Computed values

orthorhombic Ba2Zn4Al2SiGe (Amm2) / PET-OMat-S (machine-learned potential) / bulk modulus 49 GPa
Mg3Pd2CuGa3 (P-62m) / PBEsol / bulk modulus 93 GPa
hexagonal AuTiZn$_4$ (P6/mmm, No. 191) / PBEsol / bulk modulus 124 GPa
rhombohedral BiLu$_2$O$_6$Sb (R3, No. 146) / MACE-MPA-0 (machine-learned potential) / bulk modulus 39 GPa
Sr2Sn (Fm-3m) / PET-OMAD-S (machine-learned potential) / bulk modulus 27 GPa
tetragonal B$_4$InP$_4$Sb (I-4, No. 82) / PET-OMAD-S (machine-learned potential) / bulk modulus 126 GPa
cubic AuBrCsRb (F-43m, No. 216) / PET-MAD-S 1.6+D3(BJ) (machine-learned potential) / bulk modulus 9 GPa
orthorhombic MoNb (Cmmm, No. 65) / PET-OMAD-S (machine-learned potential) / bulk modulus 202 GPa
rhombohedral Sc$_2$Te$_3$ (R-3c, No. 167) / PET-MAD-S 1.6 (machine-learned potential) / bulk modulus 50 GPa
monoclinic CaCd$_2$Cs$_2$S$_4$ (C2/m, No. 12) / PBEsol / bulk modulus 29 GPa
cubic MgNTi$_3$ (Pm-3m, No. 221) / PBEsol / bulk modulus 150 GPa
GaAl3P2Sb2 (Cm) / PET-OMat-S (machine-learned potential) / bulk modulus 61 GPa
AgCuZnPbSe4 (I-4) / PET-OMat-S (machine-learned potential) / bulk modulus 48 GPa
monoclinic CoFe$_2$Ni$_3$Pt$_6$ (C2/m, No. 12) / EAM (force field) / bulk modulus 216 GPa
ZrMoTiTe6 (R3) / rVV10 / bulk modulus 31 GPa
rhombohedral AuCoS$_2$ (R-3m, No. 166) / PET-OMat-S+D3(BJ) (machine-learned potential) / bulk modulus 109 GPa
Cd2SrWO6 (C2/m) / Hartree-Fock / bulk modulus 117 GPa
trigonal AlGa$_4$N$_6$Sc (P3m1, No. 156) / PBEsol / bulk modulus 180 GPa
orthorhombic Mn$_2$Ni$_3$RhSc$_2$ (Fmmm, No. 69) / SevenNet-0 (machine-learned potential) (remark: doubtful: it relaxed to a cell whose proportions differ from the given one's by over 8%) / bulk modulus 125 GPa
orthorhombic Al$_3$Cu$_2$Rh (Cmmm, No. 65) / PBEsol / bulk modulus 158 GPa
tetragonal CuPdSc$_2$ (P4/mmm, No. 123) / PET-OMAD-S (machine-learned potential) / bulk modulus 101 GPa
tetragonal LaNbO$_8$Si$_2$ (I-4m2, No. 119) / r2SCAN / bulk modulus 188 GPa
monoclinic ordered Sn$_{0.1}$Si$_{0.7}$Ge$_{0.2}$ (Cm, No. 8) / PET-OMAD-S (machine-learned potential) / bulk modulus 76 GPa
rhombohedral Sc$_2$SeSn (R-3m, No. 166) / PBEsol / bulk modulus 78 GPa
Mo2PtCo (Pmm2) / PBEsol / bulk modulus 293 GPa
trigonal InK$_2$S$_4$Sc (P-3m1, No. 164) / PET-MAD-S 1.6 (machine-learned potential) / bulk modulus 51 GPa
monoclinic O$_8$PbSi$_3$ (P2/m, No. 10) / PET-OMAD-S (machine-learned potential) / bulk modulus 231 GPa
Pd2In (R3m) / HSE06 / bulk modulus 112 GPa
Sr2PtO4 (Cmmm) / PBEsol / bulk modulus 98 GPa
K2Se2P2TeS (P1) / PBEsol / bulk modulus 9 GPa
cubic KLi$_2$P (Fm-3m, No. 225) / PBEsol / bulk modulus 34 GPa
trigonal AsO$_6$PbV (P312, No. 149) / PBEsol / bulk modulus 111 GPa